Computed values

| crystal | symmetry | system | functional | result |
|---|---|---|---|---|
| (1 1 0)-oriented HfTi2AlN surface | Cmcm | film thickness 11.9 Å | r2SCAN+SOC | density of states within about 0.2 eV of the Fermi level 0.754 states/eV per atom |
| Au3Ag3Ga | P63/m | - | r2SCAN | density of states within about 0.4 eV of the Fermi level 0.265 states/eV per atom |